Al (Fm-3m), H migration by the interstitial mechanism, at the highest saddle for diffusion in three dimensions, H next to 3 Al by r2SCAN => shortest hydrogen-aluminum distance 1.78 Å, distance between the H atom and the closest Al site of the perfect lattice 1.64 Å, hydrogen hopping distance 1.73 Å
ScAl (No. 221), interstitial hydrogen atom, most stable position, H coordination: 2 Al + 4 Sc by r2SCAN => shortest hydrogen-aluminum distance 1.95 Å, shortest hydrogen-scandium distance 2.31 Å, distance between the H atom and the closest Al site of the perfect lattice 1.69 Å